DFT results

Compound, Symmetry, Functional, Remark, Result
CoMnB3, Cmcm, DFT (r2SCAN), -, maximum local magnetic moment 2.59 μ_B; volume magnetization μ_0M 0.00 T; Fermi-level spin polarization magnitude 0.00 %; energy gain of the FM state over the most stable alternative spin configuration -94 meV per magnetic atom
PtPd2Cr2, I4/mmm, DFT (r2SCAN), -, maximum local magnetic moment 3.13 μ_B; volume magnetization μ_0M 0.00 T; Fermi-level spin polarization magnitude 0.00 %; energy gain of the FM state over the most stable alternative spin configuration -382 meV per magnetic atom
Mg2AlCr3O6(CO3)2, R3, DFT (r2SCAN), the magnetic order is undecided, maximum local magnetic moment 2.32 μ_B; volume magnetization μ_0M 0.18 T; energy gain of the FM state over the most stable alternative spin configuration -139.7 meV per magnetic atom
CrRhO3, R3c, r2SCAN+U, -, maximum local magnetic moment 2.42 μ_B; volume magnetization μ_0M 0.69 T; energy gain of the FM state over the most stable alternative spin configuration 6.2 meV per magnetic atom